Relaxed structures from a DFT study of these cases:
- a 2-atom Au cluster on Mo(110), with half a layer of O in threefold hollows (2×1)
- a single Au adatom on Mo(110), with half a layer of O in threefold hollows (2×1)
- a 3-atom Au cluster on Mo(110), with half a layer of O in threefold hollows (2×1)
- a 4-atom Au cluster on Mo(110), with half a layer of O in threefold hollows (2×1)
- a 5-atom Au cluster on Mo(110), with half a layer of O in threefold hollows (2×1)
- a 6-atom Au cluster on Mo(110), with half a layer of O in threefold hollows (2×1)

They can include metastable forms and reference structures, such as a clean host or a free molecule. Learned potentials proposed many of the starting structures, and made any amorphous part.

A slab (AuMo64O8), relaxed in r2SCAN+rVV10 with the first 32 atoms held:
73
Lattice="10.8912 0 0 -3.6304 10.2683 0 0 0 26.3" pbc="T T F"
Mo 0.908 1.284 2
Mo 3.63 1.284 2
Mo 6.353 1.284 2
Mo 9.076 1.284 2
Mo 0 3.851 2
Mo 2.723 3.851 2
Mo 5.446 3.851 2
Mo 8.168 3.851 2
Mo -0.908 6.418 2
Mo 1.815 6.418 2
Mo 4.538 6.418 2
Mo 7.261 6.418 2
Mo -1.815 8.985 2
Mo 0.908 8.985 2
Mo 3.63 8.985 2
Mo 6.353 8.985 2
Mo 0 0 4.223
Mo 2.723 0 4.223
Mo 5.446 0 4.223
Mo 8.168 0 4.223
Mo -0.908 2.567 4.223
Mo 1.815 2.567 4.223
Mo 4.538 2.567 4.223
Mo 7.261 2.567 4.223
Mo -1.815 5.134 4.223
Mo 0.908 5.134 4.223
Mo 3.63 5.134 4.223
Mo 6.353 5.134 4.223
Mo -2.723 7.701 4.223
Mo 0 7.701 4.223
Mo 2.723 7.701 4.223
Mo 5.446 7.701 4.223
Mo 3.609 1.291 6.412
Mo 9.053 1.305 6.446
Mo 2.705 3.864 6.419
Mo 1.8 6.437 6.426
Mo 7.243 6.428 6.432
Mo 0.888 8.999 6.416
Mo 6.337 9 6.438
Mo 0.891 1.297 6.486
Mo 6.342 1.281 6.463
Mo -0.004 3.86 6.491
Mo 5.442 3.856 6.476
Mo 8.156 3.865 6.46
Mo -0.904 6.433 6.469
Mo 4.538 6.419 6.486
Mo -1.823 8.991 6.483
Mo 3.628 8.991 6.481
Mo 5.331 0.084 8.61
Mo 10.774 0.104 8.637
Mo 4.415 2.639 8.6
Mo 3.521 5.216 8.624
Mo 8.069 7.749 8.639
Mo 2.618 7.787 8.623
Mo 1.838 2.536 8.68
Mo 7.245 2.531 8.717
Mo 9.896 2.608 8.697
Mo 0.932 5.108 8.681
Mo 6.36 5.111 8.711
Mo 8.953 5.258 8.656
Mo 0.021 7.676 8.684
Mo 5.465 7.677 8.701
Mo -0.891 10.23 8.69
Mo 4.539 10.245 8.701
O 1.32 0.911 9.81
O 6.714 0.877 9.825
O 0.48 3.491 9.823
O 5.758 3.473 9.8
O -0.441 6.082 9.824
O 4.925 6.061 9.815
O -1.434 8.613 9.806
O 4.026 8.614 9.81
Au 8.577 3.636 10.837

A slab (AuMo64O8), relaxed in RPBE with the first 32 atoms held:
73
Lattice="10.8912 0 0 -3.6304 10.2683 0 0 0 26.3" pbc="T T F"
Mo 0.908 1.284 2
Mo 3.63 1.284 2
Mo 6.353 1.284 2
Mo 9.076 1.284 2
Mo 0 3.851 2
Mo 2.723 3.851 2
Mo 5.446 3.851 2
Mo 8.168 3.851 2
Mo -0.908 6.418 2
Mo 1.815 6.418 2
Mo 4.538 6.418 2
Mo 7.261 6.418 2
Mo -1.815 8.985 2
Mo 0.908 8.985 2
Mo 3.63 8.985 2
Mo 6.353 8.985 2
Mo 0 0 4.223
Mo 2.723 0 4.223
Mo 5.446 0 4.223
Mo 8.168 0 4.223
Mo -0.908 2.567 4.223
Mo 1.815 2.567 4.223
Mo 4.538 2.567 4.223
Mo 7.261 2.567 4.223
Mo -1.815 5.134 4.223
Mo 0.908 5.134 4.223
Mo 3.63 5.134 4.223
Mo 6.353 5.134 4.223
Mo -2.723 7.701 4.223
Mo 0 7.701 4.223
Mo 2.723 7.701 4.223
Mo 5.446 7.701 4.223
Mo 3.606 1.29 6.448
Mo 0.888 1.297 6.532
Mo 6.344 1.282 6.508
Mo 9.05 1.308 6.494
Mo -0.005 3.858 6.538
Mo 2.702 3.865 6.457
Mo 5.444 3.854 6.519
Mo 8.153 3.863 6.506
Mo -0.907 6.427 6.516
Mo 1.797 6.438 6.462
Mo 4.537 6.419 6.53
Mo 7.245 6.427 6.476
Mo -1.824 8.988 6.528
Mo 0.885 9 6.453
Mo 3.628 8.991 6.525
Mo 6.334 9.001 6.477
Mo 5.327 0.092 8.682
Mo 10.773 0.1 8.714
Mo 4.412 2.644 8.67
Mo 3.518 5.229 8.693
Mo 8.953 5.244 8.749
Mo 2.614 7.796 8.697
Mo 8.061 7.764 8.714
Mo 1.83 2.541 8.753
Mo 7.239 2.544 8.813
Mo 9.893 2.627 8.786
Mo 0.924 5.118 8.754
Mo 6.349 5.118 8.79
Mo 0.009 7.681 8.759
Mo 5.454 7.687 8.778
Mo -0.902 10.236 8.764
Mo 4.528 10.254 8.781
O 1.318 0.914 9.923
O 6.705 0.878 9.94
O 0.504 3.503 9.94
O 5.739 3.476 9.914
O -0.435 6.09 9.938
O 4.927 6.067 9.928
O -1.43 8.616 9.92
O 4.024 8.62 9.925
Au 8.58 3.611 11.017

A slab (AuMo64O8), relaxed in PBEsol with the first 32 atoms held:
73
Lattice="10.8912 0 0 -3.6304 10.2683 0 0 0 26.3" pbc="T T F"
Mo 0.908 1.284 2
Mo 3.63 1.284 2
Mo 6.353 1.284 2
Mo 9.076 1.284 2
Mo 0 3.851 2
Mo 2.723 3.851 2
Mo 5.446 3.851 2
Mo 8.168 3.851 2
Mo -0.908 6.418 2
Mo 1.815 6.418 2
Mo 4.538 6.418 2
Mo 7.261 6.418 2
Mo -1.815 8.985 2
Mo 0.908 8.985 2
Mo 3.63 8.985 2
Mo 6.353 8.985 2
Mo 0 0 4.223
Mo 2.723 0 4.223
Mo 5.446 0 4.223
Mo 8.168 0 4.223
Mo -0.908 2.567 4.223
Mo 1.815 2.567 4.223
Mo 4.538 2.567 4.223
Mo 7.261 2.567 4.223
Mo -1.815 5.134 4.223
Mo 0.908 5.134 4.223
Mo 3.63 5.134 4.223
Mo 6.353 5.134 4.223
Mo -2.723 7.701 4.223
Mo 0 7.701 4.223
Mo 2.723 7.701 4.223
Mo 5.446 7.701 4.223
Mo 3.607 1.291 6.393
Mo 6.34 1.282 6.439
Mo 9.05 1.305 6.425
Mo 2.704 3.865 6.4
Mo 8.156 3.865 6.443
Mo -0.907 6.435 6.443
Mo 1.799 6.439 6.406
Mo 7.243 6.428 6.412
Mo 0.887 9.001 6.396
Mo 6.337 9.001 6.419
Mo 0.886 1.299 6.463
Mo -0.007 3.862 6.467
Mo 5.439 3.858 6.455
Mo 4.535 6.42 6.462
Mo -1.827 8.993 6.461
Mo 3.625 8.992 6.458
Mo 5.335 0.091 8.569
Mo 10.78 0.116 8.597
Mo 1.827 2.543 8.635
Mo 4.417 2.649 8.562
Mo 9.904 2.62 8.648
Mo 0.919 5.118 8.634
Mo 3.525 5.227 8.583
Mo 8.961 5.277 8.616
Mo 0.008 7.686 8.635
Mo 2.623 7.797 8.582
Mo 8.072 7.764 8.599
Mo -0.901 10.24 8.642
Mo 7.225 2.535 8.672
Mo 6.349 5.118 8.667
Mo 5.454 7.684 8.653
Mo 4.527 10.25 8.653
O 1.332 0.915 9.767
O 6.723 0.878 9.781
O 0.485 3.494 9.778
O 5.765 3.474 9.762
O -0.43 6.089 9.781
O 4.934 6.063 9.771
O -1.422 8.618 9.762
O 4.035 8.616 9.766
Au 8.573 3.646 10.755

A slab (Au2Mo64O8), relaxed in r2SCAN+rVV10 with the first 32 atoms held:
74
Lattice="10.8912 0 0 -3.6304 10.2683 0 0 0 26.3" pbc="T T F"
Mo 0.908 1.284 2
Mo 3.63 1.284 2
Mo 6.353 1.284 2
Mo 9.076 1.284 2
Mo 0 3.851 2
Mo 2.723 3.851 2
Mo 5.446 3.851 2
Mo 8.168 3.851 2
Mo -0.908 6.418 2
Mo 1.815 6.418 2
Mo 4.538 6.418 2
Mo 7.261 6.418 2
Mo -1.815 8.985 2
Mo 0.908 8.985 2
Mo 3.63 8.985 2
Mo 6.353 8.985 2
Mo 0 0 4.223
Mo 2.723 0 4.223
Mo 5.446 0 4.223
Mo 8.168 0 4.223
Mo -0.908 2.567 4.223
Mo 1.815 2.567 4.223
Mo 4.538 2.567 4.223
Mo 7.261 2.567 4.223
Mo -1.815 5.134 4.223
Mo 0.908 5.134 4.223
Mo 3.63 5.134 4.223
Mo 6.353 5.134 4.223
Mo -2.723 7.701 4.223
Mo 0 7.701 4.223
Mo 2.723 7.701 4.223
Mo 5.446 7.701 4.223
Mo 3.608 1.29 6.402
Mo 2.708 3.87 6.415
Mo 8.155 3.863 6.448
Mo 1.798 6.435 6.413
Mo 7.245 6.43 6.437
Mo 0.889 8.997 6.404
Mo 6.332 9.003 6.448
Mo 0.892 1.298 6.49
Mo 6.348 1.277 6.458
Mo 9.061 1.302 6.468
Mo -0.004 3.864 6.482
Mo 5.445 3.853 6.476
Mo -0.903 6.436 6.465
Mo 4.54 6.418 6.484
Mo -1.832 8.996 6.485
Mo 3.624 8.982 6.463
Mo 5.33 0.081 8.585
Mo 4.409 2.637 8.593
Mo 3.529 5.221 8.62
Mo 8.971 5.221 8.649
Mo 2.619 7.787 8.605
Mo 8.062 7.78 8.64
Mo 10.806 0.05 8.699
Mo 1.841 2.535 8.668
Mo 7.226 2.543 8.701
Mo 9.882 2.656 8.709
Mo 0.929 5.108 8.667
Mo 6.378 5.117 8.726
Mo 0.02 7.668 8.676
Mo 5.456 7.677 8.703
Mo -0.883 10.232 8.67
Mo 4.529 10.243 8.727
O 1.394 0.916 9.822
O 6.674 0.884 9.808
O 0.527 3.513 9.833
O 5.748 3.476 9.795
O -0.459 6.074 9.814
O 4.928 6.055 9.817
O -1.41 8.61 9.805
O 4.001 8.579 9.82
Au 9.517 1.023 10.905
Au 8.525 3.661 10.877

A slab (Au2Mo64O8), relaxed in r2SCAN+rVV10 with the first 32 atoms held:
74
Lattice="10.8912 0 0 -3.6304 10.2683 0 0 0 26.3" pbc="T T F"
Mo 0.908 1.284 2
Mo 3.63 1.284 2
Mo 6.353 1.284 2
Mo 9.076 1.284 2
Mo 0 3.851 2
Mo 2.723 3.851 2
Mo 5.446 3.851 2
Mo 8.168 3.851 2
Mo -0.908 6.418 2
Mo 1.815 6.418 2
Mo 4.538 6.418 2
Mo 7.261 6.418 2
Mo -1.815 8.985 2
Mo 0.908 8.985 2
Mo 3.63 8.985 2
Mo 6.353 8.985 2
Mo 0 0 4.223
Mo 2.723 0 4.223
Mo 5.446 0 4.223
Mo 8.168 0 4.223
Mo -0.908 2.567 4.223
Mo 1.815 2.567 4.223
Mo 4.538 2.567 4.223
Mo 7.261 2.567 4.223
Mo -1.815 5.134 4.223
Mo 0.908 5.134 4.223
Mo 3.63 5.134 4.223
Mo 6.353 5.134 4.223
Mo -2.723 7.701 4.223
Mo 0 7.701 4.223
Mo 2.723 7.701 4.223
Mo 5.446 7.701 4.223
Mo 3.608 1.292 6.413
Mo 9.05 1.304 6.444
Mo 2.706 3.866 6.421
Mo 1.798 6.436 6.426
Mo 7.241 6.427 6.435
Mo 0.89 8.998 6.418
Mo 6.337 9.002 6.439
Mo 0.896 1.294 6.481
Mo 6.34 1.283 6.466
Mo -0.007 3.862 6.493
Mo 5.443 3.854 6.484
Mo 8.155 3.863 6.46
Mo -0.907 6.436 6.468
Mo 4.538 6.42 6.486
Mo -1.824 8.992 6.483
Mo 3.627 8.991 6.484
Mo 5.329 0.085 8.613
Mo 10.771 0.11 8.634
Mo 4.416 2.627 8.604
Mo 3.518 5.22 8.623
Mo 2.618 7.779 8.627
Mo 8.069 7.752 8.638
Mo 1.828 2.538 8.68
Mo 7.25 2.524 8.726
Mo 9.882 2.623 8.692
Mo 0.932 5.109 8.687
Mo 6.364 5.105 8.719
Mo 8.963 5.261 8.652
Mo 0.023 7.68 8.686
Mo 5.464 7.671 8.703
Mo -0.894 10.235 8.689
Mo 4.543 10.241 8.706
O 1.316 0.915 9.806
O 6.719 0.887 9.822
O 0.456 3.492 9.816
O 5.747 3.465 9.797
O -0.448 6.087 9.816
O 4.925 6.057 9.815
O -1.434 8.617 9.801
O 4.021 8.613 9.808
Au 8.515 3.741 10.815
Au 8.404 4.428 13.219

A slab (Au2Mo64O8), relaxed in r2SCAN+rVV10 with the first 32 atoms held:
74
Lattice="10.8912 0 0 -3.6304 10.2683 0 0 0 26.3" pbc="T T F"
Mo 0.908 1.284 2
Mo 3.63 1.284 2
Mo 6.353 1.284 2
Mo 9.076 1.284 2
Mo 0 3.851 2
Mo 2.723 3.851 2
Mo 5.446 3.851 2
Mo 8.168 3.851 2
Mo -0.908 6.418 2
Mo 1.815 6.418 2
Mo 4.538 6.418 2
Mo 7.261 6.418 2
Mo -1.815 8.985 2
Mo 0.908 8.985 2
Mo 3.63 8.985 2
Mo 6.353 8.985 2
Mo 0 0 4.223
Mo 2.723 0 4.223
Mo 5.446 0 4.223
Mo 8.168 0 4.223
Mo -0.908 2.567 4.223
Mo 1.815 2.567 4.223
Mo 4.538 2.567 4.223
Mo 7.261 2.567 4.223
Mo -1.815 5.134 4.223
Mo 0.908 5.134 4.223
Mo 3.63 5.134 4.223
Mo 6.353 5.134 4.223
Mo -2.723 7.701 4.223
Mo 0 7.701 4.223
Mo 2.723 7.701 4.223
Mo 5.446 7.701 4.223
Mo 3.608 1.292 6.414
Mo 9.049 1.304 6.445
Mo 2.706 3.865 6.423
Mo 1.796 6.436 6.426
Mo 7.241 6.426 6.436
Mo 0.889 8.997 6.42
Mo 6.338 9.001 6.44
Mo 0.896 1.294 6.481
Mo 6.34 1.283 6.467
Mo -0.008 3.862 6.495
Mo 5.443 3.855 6.485
Mo 8.155 3.863 6.46
Mo -0.907 6.435 6.469
Mo 4.537 6.421 6.485
Mo -1.825 8.992 6.485
Mo 3.627 8.991 6.485
Mo 5.328 0.086 8.613
Mo 10.769 0.115 8.633
Mo 4.417 2.629 8.606
Mo 3.517 5.222 8.623
Mo 2.618 7.781 8.628
Mo 8.071 7.754 8.64
Mo 1.831 2.538 8.681
Mo 7.251 2.527 8.728
Mo 9.886 2.626 8.689
Mo 0.932 5.111 8.688
Mo 6.362 5.106 8.718
Mo 8.962 5.262 8.653
Mo 0.023 7.68 8.687
Mo 5.465 7.672 8.703
Mo -0.894 10.235 8.689
Mo 4.542 10.242 8.704
O 1.316 0.917 9.806
O 6.718 0.89 9.821
O 0.457 3.493 9.816
O 5.747 3.468 9.799
O -0.45 6.085 9.819
O 4.926 6.059 9.815
O -1.435 8.619 9.803
O 4.02 8.615 9.809
Au 8.527 3.722 10.818
Au 8.453 4.218 13.27

A slab (Au2Mo64O8), relaxed in RPBE with the first 32 atoms held:
74
Lattice="10.8912 0 0 -3.6304 10.2683 0 0 0 26.3" pbc="T T F"
Mo 0.908 1.284 2
Mo 3.63 1.284 2
Mo 6.353 1.284 2
Mo 9.076 1.284 2
Mo 0 3.851 2
Mo 2.723 3.851 2
Mo 5.446 3.851 2
Mo 8.168 3.851 2
Mo -0.908 6.418 2
Mo 1.815 6.418 2
Mo 4.538 6.418 2
Mo 7.261 6.418 2
Mo -1.815 8.985 2
Mo 0.908 8.985 2
Mo 3.63 8.985 2
Mo 6.353 8.985 2
Mo 0 0 4.223
Mo 2.723 0 4.223
Mo 5.446 0 4.223
Mo 8.168 0 4.223
Mo -0.908 2.567 4.223
Mo 1.815 2.567 4.223
Mo 4.538 2.567 4.223
Mo 7.261 2.567 4.223
Mo -1.815 5.134 4.223
Mo 0.908 5.134 4.223
Mo 3.63 5.134 4.223
Mo 6.353 5.134 4.223
Mo -2.723 7.701 4.223
Mo 0 7.701 4.223
Mo 2.723 7.701 4.223
Mo 5.446 7.701 4.223
Mo 3.605 1.289 6.437
Mo 1.795 6.436 6.448
Mo 0.885 8.996 6.437
Mo 0.887 1.299 6.538
Mo 6.35 1.278 6.503
Mo 9.058 1.302 6.525
Mo -0.008 3.86 6.533
Mo 2.704 3.871 6.452
Mo 5.446 3.853 6.52
Mo 8.157 3.861 6.502
Mo -0.907 6.43 6.51
Mo 4.539 6.42 6.528
Mo 7.245 6.429 6.485
Mo -1.838 8.996 6.531
Mo 3.624 8.986 6.508
Mo 6.328 9.006 6.495
Mo 5.325 0.09 8.655
Mo 1.834 2.542 8.742
Mo 4.405 2.649 8.662
Mo 0.92 5.111 8.742
Mo 3.524 5.236 8.69
Mo 8.966 5.216 8.743
Mo 0.008 7.67 8.748
Mo 2.613 7.799 8.675
Mo 8.057 7.785 8.719
Mo -0.889 10.236 8.742
Mo 10.803 0.061 8.791
Mo 7.22 2.554 8.801
Mo 9.876 2.651 8.825
Mo 6.362 5.125 8.807
Mo 5.442 7.687 8.784
Mo 4.519 10.256 8.824
O 1.417 0.925 9.938
O 6.653 0.885 9.927
O 5.729 3.478 9.91
O -0.445 6.082 9.929
O 4.926 6.062 9.933
O -1.403 8.613 9.917
O 3.988 8.579 9.936
O 0.549 3.525 9.953
Au 9.534 0.962 11.092
Au 8.527 3.673 11.059

A slab (Au2Mo64O8), relaxed in PBEsol with the first 32 atoms held:
74
Lattice="10.8912 0 0 -3.6304 10.2683 0 0 0 26.3" pbc="T T F"
Mo 0.908 1.284 2
Mo 3.63 1.284 2
Mo 6.353 1.284 2
Mo 9.076 1.284 2
Mo 0 3.851 2
Mo 2.723 3.851 2
Mo 5.446 3.851 2
Mo 8.168 3.851 2
Mo -0.908 6.418 2
Mo 1.815 6.418 2
Mo 4.538 6.418 2
Mo 7.261 6.418 2
Mo -1.815 8.985 2
Mo 0.908 8.985 2
Mo 3.63 8.985 2
Mo 6.353 8.985 2
Mo 0 0 4.223
Mo 2.723 0 4.223
Mo 5.446 0 4.223
Mo 8.168 0 4.223
Mo -0.908 2.567 4.223
Mo 1.815 2.567 4.223
Mo 4.538 2.567 4.223
Mo 7.261 2.567 4.223
Mo -1.815 5.134 4.223
Mo 0.908 5.134 4.223
Mo 3.63 5.134 4.223
Mo 6.353 5.134 4.223
Mo -2.723 7.701 4.223
Mo 0 7.701 4.223
Mo 2.723 7.701 4.223
Mo 5.446 7.701 4.223
Mo 3.606 1.288 6.384
Mo 6.344 1.279 6.437
Mo 2.707 3.871 6.397
Mo 8.154 3.863 6.436
Mo -0.908 6.438 6.441
Mo 1.798 6.437 6.394
Mo 7.245 6.431 6.422
Mo 0.886 8.997 6.384
Mo 3.62 8.984 6.442
Mo 6.329 9.003 6.429
Mo 0.887 1.3 6.466
Mo 9.059 1.301 6.453
Mo -0.006 3.868 6.455
Mo 5.442 3.855 6.457
Mo 4.536 6.42 6.462
Mo -1.838 8.999 6.464
Mo 5.327 0.087 8.547
Mo 1.828 2.541 8.624
Mo 4.409 2.647 8.556
Mo 0.919 5.117 8.62
Mo 3.534 5.234 8.58
Mo 8.98 5.246 8.613
Mo 0.009 7.679 8.629
Mo 2.621 7.795 8.565
Mo 8.066 7.795 8.606
Mo -0.895 10.239 8.627
Mo 10.811 0.058 8.656
Mo 7.206 2.541 8.664
Mo 9.893 2.679 8.66
Mo 6.368 5.12 8.686
Mo 5.445 7.681 8.659
Mo 4.508 10.242 8.684
O 1.396 0.918 9.78
O 6.671 0.879 9.771
O 0.539 3.523 9.79
O 5.75 3.476 9.759
O -0.441 6.082 9.773
O 4.936 6.056 9.777
O -1.393 8.615 9.765
O 4.009 8.577 9.78
Au 9.497 1.059 10.82
Au 8.52 3.67 10.8

A slab (Au2Mo64O8), relaxed in RPBE with the first 32 atoms held:
74
Lattice="10.8912 0 0 -3.6304 10.2683 0 0 0 26.3" pbc="T T F"
Mo 0.908 1.284 2
Mo 3.63 1.284 2
Mo 6.353 1.284 2
Mo 9.076 1.284 2
Mo 0 3.851 2
Mo 2.723 3.851 2
Mo 5.446 3.851 2
Mo 8.168 3.851 2
Mo -0.908 6.418 2
Mo 1.815 6.418 2
Mo 4.538 6.418 2
Mo 7.261 6.418 2
Mo -1.815 8.985 2
Mo 0.908 8.985 2
Mo 3.63 8.985 2
Mo 6.353 8.985 2
Mo 0 0 4.223
Mo 2.723 0 4.223
Mo 5.446 0 4.223
Mo 8.168 0 4.223
Mo -0.908 2.567 4.223
Mo 1.815 2.567 4.223
Mo 4.538 2.567 4.223
Mo 7.261 2.567 4.223
Mo -1.815 5.134 4.223
Mo 0.908 5.134 4.223
Mo 3.63 5.134 4.223
Mo 6.353 5.134 4.223
Mo -2.723 7.701 4.223
Mo 0 7.701 4.223
Mo 2.723 7.701 4.223
Mo 5.446 7.701 4.223
Mo 3.606 1.292 6.449
Mo 0.892 1.295 6.526
Mo 6.342 1.284 6.511
Mo 9.047 1.308 6.492
Mo -0.01 3.861 6.544
Mo 2.702 3.867 6.458
Mo 5.445 3.853 6.527
Mo 8.153 3.862 6.506
Mo -0.907 6.433 6.514
Mo 1.795 6.438 6.463
Mo 4.538 6.42 6.53
Mo 7.243 6.425 6.48
Mo -1.824 8.99 6.527
Mo 0.887 8.999 6.455
Mo 3.627 8.991 6.528
Mo 6.334 9.002 6.479
Mo 5.326 0.093 8.685
Mo 10.766 0.114 8.708
Mo 4.411 2.635 8.673
Mo 3.515 5.229 8.693
Mo 8.958 5.248 8.746
Mo 2.615 7.789 8.7
Mo 8.064 7.76 8.713
Mo 1.822 2.545 8.751
Mo 7.241 2.542 8.82
Mo 9.883 2.64 8.788
Mo 0.923 5.122 8.761
Mo 6.351 5.114 8.799
Mo 0.01 7.685 8.76
Mo 5.453 7.683 8.779
Mo -0.907 10.241 8.761
Mo 4.529 10.253 8.783
O 1.315 0.921 9.915
O 6.71 0.891 9.936
O 0.482 3.506 9.934
O 5.726 3.471 9.912
O -0.447 6.094 9.935
O 4.926 6.065 9.929
O -1.435 8.621 9.913
O 4.021 8.62 9.922
Au 8.536 3.673 11.017
Au 8.569 3.653 13.589

A slab (Au2Mo64O8), relaxed in PBEsol with the first 32 atoms held:
74
Lattice="10.8912 0 0 -3.6304 10.2683 0 0 0 26.3" pbc="T T F"
Mo 0.908 1.284 2
Mo 3.63 1.284 2
Mo 6.353 1.284 2
Mo 9.076 1.284 2
Mo 0 3.851 2
Mo 2.723 3.851 2
Mo 5.446 3.851 2
Mo 8.168 3.851 2
Mo -0.908 6.418 2
Mo 1.815 6.418 2
Mo 4.538 6.418 2
Mo 7.261 6.418 2
Mo -1.815 8.985 2
Mo 0.908 8.985 2
Mo 3.63 8.985 2
Mo 6.353 8.985 2
Mo 0 0 4.223
Mo 2.723 0 4.223
Mo 5.446 0 4.223
Mo 8.168 0 4.223
Mo -0.908 2.567 4.223
Mo 1.815 2.567 4.223
Mo 4.538 2.567 4.223
Mo 7.261 2.567 4.223
Mo -1.815 5.134 4.223
Mo 0.908 5.134 4.223
Mo 3.63 5.134 4.223
Mo 6.353 5.134 4.223
Mo -2.723 7.701 4.223
Mo 0 7.701 4.223
Mo 2.723 7.701 4.223
Mo 5.446 7.701 4.223
Mo 3.608 1.293 6.393
Mo 6.337 1.285 6.442
Mo 9.049 1.306 6.425
Mo 2.705 3.867 6.402
Mo 8.155 3.865 6.441
Mo -0.91 6.438 6.445
Mo 1.797 6.438 6.406
Mo 7.24 6.428 6.415
Mo 0.889 9 6.398
Mo 6.336 9.003 6.419
Mo 0.893 1.297 6.457
Mo -0.01 3.864 6.469
Mo 5.44 3.856 6.461
Mo 4.535 6.422 6.462
Mo -1.827 8.994 6.459
Mo 3.624 8.993 6.46
Mo 5.334 0.095 8.571
Mo 10.776 0.121 8.593
Mo 1.816 2.547 8.632
Mo 4.42 2.638 8.564
Mo 0.919 5.119 8.639
Mo 3.522 5.231 8.581
Mo 8.969 5.271 8.614
Mo 0.011 7.689 8.636
Mo 2.623 7.79 8.585
Mo 8.074 7.763 8.596
Mo -0.906 10.244 8.64
Mo 7.237 2.533 8.679
Mo 9.887 2.634 8.651
Mo 6.351 5.114 8.672
Mo 5.452 7.68 8.654
Mo 4.531 10.25 8.657
O 1.326 0.919 9.761
O 6.729 0.889 9.778
O 0.464 3.497 9.772
O 5.758 3.469 9.754
O -0.438 6.093 9.771
O 4.934 6.062 9.769
O -1.423 8.621 9.755
O 4.031 8.617 9.764
Au 8.52 3.74 10.761
Au 8.416 4.314 13.191

A slab (Au3Mo64O8), relaxed in r2SCAN+rVV10 with the first 32 atoms held:
75
Lattice="10.8912 0 0 -3.6304 10.2683 0 0 0 26.3" pbc="T T F"
Mo 0.908 1.284 2
Mo 3.63 1.284 2
Mo 6.353 1.284 2
Mo 9.076 1.284 2
Mo 0 3.851 2
Mo 2.723 3.851 2
Mo 5.446 3.851 2
Mo 8.168 3.851 2
Mo -0.908 6.418 2
Mo 1.815 6.418 2
Mo 4.538 6.418 2
Mo 7.261 6.418 2
Mo -1.815 8.985 2
Mo 0.908 8.985 2
Mo 3.63 8.985 2
Mo 6.353 8.985 2
Mo 0 0 4.223
Mo 2.723 0 4.223
Mo 5.446 0 4.223
Mo 8.168 0 4.223
Mo -0.908 2.567 4.223
Mo 1.815 2.567 4.223
Mo 4.538 2.567 4.223
Mo 7.261 2.567 4.223
Mo -1.815 5.134 4.223
Mo 0.908 5.134 4.223
Mo 3.63 5.134 4.223
Mo 6.353 5.134 4.223
Mo -2.723 7.701 4.223
Mo 0 7.701 4.223
Mo 2.723 7.701 4.223
Mo 5.446 7.701 4.223
Mo 9.06 1.301 6.404
Mo 8.152 3.865 6.403
Mo 7.243 6.428 6.396
Mo 6.334 8.997 6.399
Mo 0.906 1.286 6.476
Mo 3.62 1.3 6.459
Mo 6.346 1.3 6.481
Mo -0.005 3.844 6.467
Mo 2.703 3.865 6.452
Mo 5.442 3.874 6.467
Mo -0.91 6.414 6.464
Mo 1.804 6.432 6.477
Mo 4.523 6.434 6.49
Mo -1.817 8.976 6.459
Mo 0.891 9 6.461
Mo 3.618 9.003 6.481
Mo 10.769 0.077 8.593
Mo 9.881 2.661 8.603
Mo 8.969 5.215 8.589
Mo 8.046 7.785 8.579
Mo 5.359 0.044 8.704
Mo 1.824 2.542 8.732
Mo 7.284 2.532 8.664
Mo 4.424 2.697 8.665
Mo 0.9 5.1 8.729
Mo 6.381 5.101 8.66
Mo 3.553 5.151 8.711
Mo -0.027 7.685 8.724
Mo 5.473 7.659 8.661
Mo 2.622 7.814 8.715
Mo -0.94 10.242 8.708
Mo 4.564 10.236 8.656
O 1.209 0.895 9.805
O 6.865 0.935 9.821
O 0.362 3.448 9.834
O 5.925 3.502 9.821
O -0.581 6.014 9.812
O 5.021 6.045 9.822
O -1.502 8.586 9.81
O 4.168 8.642 9.835
Au 4.002 1.076 10.858
Au 2.252 6.166 10.889
Au 1.318 8.753 11.005

A slab (Au3Mo64O8), relaxed in r2SCAN+rVV10 with the first 32 atoms held:
75
Lattice="10.8912 0 0 -3.6304 10.2683 0 0 0 26.3" pbc="T T F"
Mo 0.908 1.284 2
Mo 3.63 1.284 2
Mo 6.353 1.284 2
Mo 9.076 1.284 2
Mo 0 3.851 2
Mo 2.723 3.851 2
Mo 5.446 3.851 2
Mo 8.168 3.851 2
Mo -0.908 6.418 2
Mo 1.815 6.418 2
Mo 4.538 6.418 2
Mo 7.261 6.418 2
Mo -1.815 8.985 2
Mo 0.908 8.985 2
Mo 3.63 8.985 2
Mo 6.353 8.985 2
Mo 0 0 4.223
Mo 2.723 0 4.223
Mo 5.446 0 4.223
Mo 8.168 0 4.223
Mo -0.908 2.567 4.223
Mo 1.815 2.567 4.223
Mo 4.538 2.567 4.223
Mo 7.261 2.567 4.223
Mo -1.815 5.134 4.223
Mo 0.908 5.134 4.223
Mo 3.63 5.134 4.223
Mo 6.353 5.134 4.223
Mo -2.723 7.701 4.223
Mo 0 7.701 4.223
Mo 2.723 7.701 4.223
Mo 5.446 7.701 4.223
Mo 3.607 1.292 6.403
Mo 2.705 3.871 6.418
Mo 8.152 3.866 6.45
Mo 1.798 6.432 6.416
Mo 7.243 6.428 6.443
Mo 0.893 9.002 6.406
Mo 0.893 1.297 6.493
Mo 6.349 1.278 6.46
Mo 9.06 1.3 6.472
Mo -0.013 3.869 6.488
Mo 5.443 3.856 6.479
Mo -0.894 6.444 6.453
Mo 4.539 6.417 6.487
Mo -1.829 8.996 6.48
Mo 3.619 8.98 6.463
Mo 6.333 9.003 6.452
Mo 5.332 0.079 8.588
Mo 4.405 2.635 8.59
Mo 3.534 5.22 8.629
Mo 8.978 5.238 8.639
Mo 2.621 7.793 8.604
Mo 8.064 7.78 8.641
Mo 10.794 0.059 8.709
Mo 1.832 2.535 8.672
Mo 7.217 2.533 8.7
Mo 9.883 2.666 8.694
Mo 0.931 5.112 8.68
Mo 6.391 5.108 8.744
Mo 0.017 7.668 8.672
Mo 5.459 7.67 8.712
Mo -0.893 10.235 8.67
Mo 4.533 10.237 8.734
O 1.386 0.921 9.826
O 6.677 0.888 9.81
O 0.5 3.511 9.829
O 5.73 3.459 9.799
O -0.453 6.076 9.821
O 4.93 6.05 9.828
O -1.408 8.614 9.803
O 4.004 8.575 9.825
Au 8.463 3.766 10.844
Au 9.491 1.034 10.888
Au 8.973 2.437 13.047
